Computed values

transition-state theory on HSE06-D3(BJ)//r²SCAN+rVV10 with a ωB97M-V cluster correction gives the reaction O-Ga(NMe2)2* + H2O → O-Ga(NMe2)(OH)* + HNMe2 (co-reactant's ligand exchange; following O-H* + Ga(NMe2)3 → O-Ga(NMe2)2* + HNMe2; the grafted Ga is bonded to one O and one OH of the surface) on α-cristobalite SiO$_2$(101) surface with 4.9 single silanol groups/nm² (A$_{cell}$ = 1.63 nm²) (remark: r2SCAN+rVV10 missed its lab check on barriers; a barrierless path may exist; the products lie above the transition state) a common logarithm of the rate coefficient in s⁻¹ for reaction from the adsorbed state at T = 100 °C of 9.7, a common logarithm of the rate coefficient in s⁻¹ for reaction from the adsorbed state at T = 200 °C of 10.3, a common logarithm of the rate coefficient in s⁻¹ for reaction from the adsorbed state at T = 300 °C of 10.7 and a common logarithm of the rate coefficient in s⁻¹ for reaction from the adsorbed state at T = 400 °C of 11.0.
transition-state theory on rev-vdW-DF2//r²SCAN+rVV10 predicts that the reaction O-H* + (O)2Ti(OiPr)2* → (O)3Ti(OiPr)* + iPrOH (later ligand exchange; following O-H* + Ti(OiPr)4 → O-Ti(OiPr)3* + iPrOH and then O-H* + O-Ti(OiPr)3* → (O)2Ti(OiPr)2* + iPrOH; the grafted Ti is bonded to two O and one OH of the surface) on hydroxylated α-Al$_2$O$_3$(0001) surface bearing 15.3 bridging OH per nm² (A$_{cell}$ = 1.37 nm²) (remark: r2SCAN+rVV10 missed its lab check on barriers; the products lie above the transition state) has a log₁₀ of the barrier-crossing rate constant (s⁻¹) starting from the initial state at 100 °C of 9.6, a log₁₀ of the barrier-crossing rate constant (s⁻¹) starting from the initial state at 200 °C of 10.3, a log₁₀ of the barrier-crossing rate constant (s⁻¹) starting from the initial state at 300 °C of 10.7 and a log₁₀ of the barrier-crossing rate constant (s⁻¹) starting from the initial state at 400 °C of 11.0.
transition-state theory on HSE06-D3(BJ)//r²SCAN+rVV10 with a CCSD(T) cluster correction predicts that the etch step (*N)Si(OH)3 + H2O(g) → *NH + Si(OH)4(g) (H2O breaking the last Si-N back bond; once the site has reacted with 2 H2O) on amorphous Si3N4 with 4.3 NH2 and 4.3 NH per nm² (at the Si that starts bonded to O at 1.62, O at 1.64, O at 1.64 and N at 1.75 Å, whose 1.75 Å bond breaks, 1.16 nm² cell) (remark: r2SCAN+rVV10 missed its lab check on barriers; its edge-sharing tetrahedra may be unusually reactive; one patch of a glass that a learned potential made; one site of one small amorphous model; the surface is metastable, as it has a lower form) has a common logarithm of the rate coefficient in s⁻¹ for crossing the barrier from the adsorbed state at 25 °C of -18.3, a common logarithm of the rate coefficient in s⁻¹ for crossing the barrier from the adsorbed state at 250 °C of -5.2 and a common logarithm of the rate coefficient in s⁻¹ for crossing the barrier from the adsorbed state at 600 °C of 1.7.
transition-state theory on RPBE//r²SCAN+rVV10 predicts that the reaction SiH2CH3* + H* → SiH2* + CH4(g) (elimination from an adsorbed fragment; the group's CH3 leaves with the other site's H) at two bonded surface atoms (Ge-SiH2CH3 and Ge-H) on Ge(110) with H termination away from the reaction site (in-plane supercell area 1.36 nm²) (remark: not checked against measurements) has a common logarithm of the rate constant in s⁻¹ for going from the path's initial state over the barrier at 300 °C of -7.5, a common logarithm of the rate constant in s⁻¹ for going from the path's initial state over the barrier at 400 °C of -4.4 and a common logarithm of the rate constant in s⁻¹ for going from the path's initial state over the barrier at 500 °C of -2.2.
transition-state theory on HSE06-D3(BJ)//r²SCAN+rVV10 predicts that the reaction GeH3SiH3(g) + H* → SiH3* + GeH4(g) (exchange with a surface group; the molecule's Si atom gives one of its own H atoms to the leaving group, and takes the surface's) at a surface Si atom on H-passivated Si(111) (A$_{cell}$ = 1.15 nm²) (remark: not checked against measurements) has a common logarithm of the rate coefficient in s⁻¹ for reaction from the adsorbed state at T = 800 °C of 3.8.
transition-state theory on HSE06-D3(BJ)//r²SCAN+rVV10 with a ωB97M-V cluster correction predicts that the etch step (*Ge)GeCl3 → *GeCl + GeCl2(g) (GeCl2 leaving; once the site has reacted with 2 HCl) on Si0.5Ge0.5(100)-(2×1), with one Cl on each dimer atom (at the Ge that starts bonded to Cl at 2.15, Cl at 2.15, Cl at 2.16 and Ge at 2.49 Å, whose 2.15 Å bond breaks, whose 2.49 Å bond breaks, 1.22 nm² cell) (remark: r2SCAN+rVV10 missed its lab check on barriers; includes the strain of a crowded layer; one random arrangement of the alloy) has a log10 of the first-order rate constant (s⁻¹) for crossing the reaction barrier at 25 °C of -4.1, a log10 of the first-order rate constant (s⁻¹) for crossing the reaction barrier at 250 °C of 3.4 and a log10 of the first-order rate constant (s⁻¹) for crossing the reaction barrier at 600 °C of 7.4.
transition-state theory on ωB97M-V//r²SCAN+rVV10 gives the ligand transfer F* + SiHCl3 → Cl* + SiHFCl2, which hands Cl to a top La atom (originally bonded to 9 F) on (0001) facet of LaF$_3$ (1.33 nm² slab cell) (remark: r2SCAN+rVV10 missed its lab check on barriers; a higher saddle may lie on the way; other bonds change too) a log10 of the unimolecular rate constant in s⁻¹ at 150 °C, adsorbed state to transition state of 10.4, a log10 of the unimolecular rate constant in s⁻¹ at 250 °C, adsorbed state to transition state of 10.8 and a log10 of the unimolecular rate constant in s⁻¹ at 350 °C, adsorbed state to transition state of 11.1.
transition-state theory on r²SCAN+rVV10 predicts that the reaction WCl4* → WCl3* + Cl* (further dissociation; following WCl5 → WCl4* + Cl*; the grafted W is bonded to three Pt of the surface) on clean Pt(111) (in-plane supercell area 1.07 nm²) (remark: not checked against measurements; its electronic state is in doubt) has a log k (base 10, s⁻¹), 100 °C of 10.7, a log k (base 10, s⁻¹), 200 °C of 11.1, a log k (base 10, s⁻¹), 300 °C of 11.4 and a log k (base 10, s⁻¹), 400 °C of 11.6.
transition-state theory on r²SCAN+rVV10 gives the reaction TaCl5 → TaCl4* + Cl* (dissociative adsorption) on bare Al(111) (1.10 nm² cell) (remark: this method missed its lab check on barriers) a log10 of the rate coefficient in s⁻¹ for crossing the barrier out of the adsorbed state at 100 °C of 11.7, a log10 of the rate coefficient in s⁻¹ for crossing the barrier out of the adsorbed state at 200 °C of 11.9, a log10 of the rate coefficient in s⁻¹ for crossing the barrier out of the adsorbed state at 300 °C of 12.1 and a log10 of the rate coefficient in s⁻¹ for crossing the barrier out of the adsorbed state at 400 °C of 12.2.